{"compound": "CoNaSi", "space_group": "P4/nmm", "method": "DFT-r2SCAN", "K0 [GPa]": 49}